Calculated properties

Within GGA-PBEsol, Zr8C4N3O [R-3m] is found to have a density of electronic states g(E) within roughly 0.4 eV on either side of the Fermi level of 0.263 states/eV per atom.
Within r2SCAN+SOC, NbSc<sub>2</sub>Si<sub>2</sub> [P4/mbm, tetragonal] is found to have a density of electronic states g(E) within roughly 0.4 eV on either side of the Fermi level of 0.757 states/eV per atom.
Within GGA-PBEsol, a Zr atom occupying a La lattice site in HfLa<sub>3</sub>Sb<sub>5</sub> [P6<sub>3</sub>/mcm, hexagonal] (1 out of 12) (remark: doubtful: the average over energy may be far from the value at the Fermi level itself, and can even change the other way) is found to have a density of electronic states g(E) within roughly 0.4 eV on either side of the Fermi level of 0.337 states/eV per atom.
Within r²SCAN, a neutral Cu vacancy in HfIrCu4 [F-43m] (24-atom cell) is found to have a density of electronic states g(E) within roughly 0.4 eV on either side of the Fermi level of 0.594 states/eV per atom.
A Nb atom occupying a Hf lattice site in Ti<sub>4</sub>HfC<sub>2</sub>N<sub>3</sub> [I4mm, tetragonal] (1 out of 5) was studied in GGA-PBEsol, where its density of electronic states g(E) within roughly 0.4 eV on either side of the Fermi level equals 0.328 states/eV per atom.
Within GAM, Sn<sub>4</sub>Zn<sub>3</sub>AgBa<sub>2</sub> [P-4m2, tetragonal] is found to have a density of electronic states g(E) within roughly 0.4 eV on either side of the Fermi level of 0.336 states/eV per atom.
A Pb atom occupying an In lattice site in InSc<sub>2</sub>Se [P6<sub>3</sub>/mmc, hexagonal] (1 out of 8) was studied in optPBE-vdW, where its density of electronic states g(E) within roughly 0.4 eV on either side of the Fermi level equals 0.596 states/eV per atom.
A S atom occupying an As lattice site in SnCdGePAs [P1, triclinic] (1 out of 7) was studied in r²SCAN, where its density of electronic states g(E) within roughly 0.4 eV on either side of the Fermi level equals 0.124 states/eV per atom.